{"compound": "CoCsCuS2", "space_group": "No. 119", "system": "(100) face, 5.7 Å slab", "method": "PBEsol", "remark": "doubtful", "net magnetic moment [μB/atom]": 0.23}
{"compound": "Mn3RhSe8", "space_group": "No. 164", "method": "HSE06", "net magnetic moment [μB/atom]": 0.69}
{"compound": "Al5GaMn4", "space_group": "No. 12", "method": "optPBE-vdW", "net magnetic moment [μB/atom]": 0.88}
{"compound": "Ni4Pt5", "space_group": "No. 139", "system": "(110) face, 22.7 Å slab", "method": "r2SCAN", "net magnetic moment [μB/atom]": 0.63}
{"compound": "RuTe3V", "space_group": "No. 148", "method": "AM05", "net magnetic moment [μB/atom]": 0.29}
{"compound": "AlFe5V4", "space_group": "No. 123", "system": "(110) face, 8.0 Å slab", "method": "r2SCAN", "remark": "doubtful", "net magnetic moment [μB/atom]": 0.39}
{"compound": "ZrMnGe", "space_group": "Pnma", "method": "r2SCAN", "net magnetic moment [μB/atom]": 0.98}
{"compound": "As2FeRhSr", "space_group": "No. 119", "system": "(100) face, 7.9 Å slab", "method": "HSE06", "net magnetic moment [μB/atom]": 0.47}
{"compound": "CuGaMn", "space_group": "No. 194", "system": "(10-10) face, 10.6 Å slab", "method": "LDA", "net magnetic moment [μB/atom]": 1.07}
{"compound": "FeRh4Si2", "space_group": "R-3m", "system": "(10-11) surface, 6.9 Å film", "method": "HSE06", "net magnetic moment [μB/atom]": 0.67}
{"compound": "HfO8TaTiZr", "space_group": "No. 3", "method": "r2SCAN", "net magnetic moment [μB/atom]": 0.08}
{"compound": "AlAs2Zr6", "system": "(10-10) thin film, ca. 13 Å thick, in the ordered crystal's own setting, outermost Zr sites occupied by Ti", "method": "HSE06", "net magnetic moment [μB/atom]": 0.19}
{"compound": "Mn3P", "space_group": "No. 82", "method": "HSE06", "net magnetic moment [μB/atom]": 2.27}
{"compound": "NiS6F2", "space_group": "C2/m", "system": "sheet, 1 layer", "method": "LDA", "remark": "not the ground state", "net magnetic moment [μB/atom]": 0.22}
{"compound": "GaRuU", "space_group": "No. 189", "system": "(10-10) face, 17.4 Å slab", "method": "r2SCAN", "net magnetic moment [μB/atom]": 0.72}
{"compound": "Co2CuNi2", "system": "(10-10) thin film, ca. 8 Å thick, in the ordered crystal's own setting, outermost Ni sites occupied by Pd", "method": "HSE06", "net magnetic moment [μB/atom]": 1.06}